First-principles data

When the gas-phase reaction GaCl3(AsH3) → GaCl3 + AsH3 is calculated with PBE0-D3(BJ), the d(Ga-As) to the leaving ligand in the reactant is 2.589 Å, the cumulative Wiberg-Mayer bond order of the leaving ligand to the remaining fragment is 0.52, the relaxed bond stiffness (inverse compliance) of the bond being cleaved is 54 N/m, the Q_Bader(L), L = leaving ligand, reactant geometry is 0.21 e and the vertical electronic dissociation energy (unrelaxed fragments) is 95 kJ mol⁻¹.